{"compound": "type-I clathrate Ba4Si23", "system": "dilute Ti dopant", "method": "r2SCAN", "remark": "it replaces Si", "enthalpy of dissolution per solute atom at saturation [eV]": 1.62, "solute misfit volume [Å³ per solute atom]": 11.5, "solute magnetic moment [Bohr magnetons]": 1.0}
{"compound": "Tl5Ce3", "space_group": "Cmcm", "system": "(111) surface, terminated by Ce over Ce and 3 Tl", "method": "r2SCAN", "γ_surf [J m⁻²]": 0.78}